Simulation summary

Crystal; Space group; Method; Formation energy [eV/atom]
LaTiNO2; Pmma; r2SCAN; -2.97
V5MoN6; P-6m2, no. 187; PET-OMat-S (machine-learned potential); -1.10